Calculated properties

SrPbTi₂O₆ (Amm2, orthorhombic) (gap: HSE06, wavelength: 633, pitch: 285, height: 316) was studied in r2SCAN with the gap of HSE06, with independent particles, where its film's refractive index n at 633 nm equals 2.41 and its film's extinction coefficient k at 633 nm equals 0.00.